Calculated properties

wurtzite ZnO (P63mc), Mo on Zn's site, charge +4 | HSE06 (remark: rough, as an atom is too loosely held to be harmonic) | Mo–O stretching force constant for the nearest O atom: 32.0 eV/Å² | bond-stretching force constant between molybdenum and each of its 2nd to 4th closest oxygen atoms: 30.0 eV/Å²